First-principles data

According to r²SCAN on HSE06 geometries, a Mg–F defect pair (MgSi–FC) in 4H-silicon carbide [P6_3mc] (4H polytype, charge 0, spin 1/2, on the hexagonal site of C and the quasi-cubic site of Si, about C1 symmetry, nucleus: Si with 4 C at 1.87 to 1.89 Å, 2.92 Å from the atom with the most spin) (remark: this charge is never the stable one) has an integrated spin magnetization in the atom's Voronoi volume of 0.022 electrons.
According to r²SCAN on HSE06 geometries, a Cu–Ba defect pair (Cu_i–Ba_Hf) in monoclinic hafnia (charge 0, spin 1/2, about C1 symmetry, nucleus: Hf with 7 O at 2.05 to 2.30 Å, 3.8 Å from the atom with the most spin) has an integrated spin magnetization in the atom's Voronoi volume of 0.004 electrons.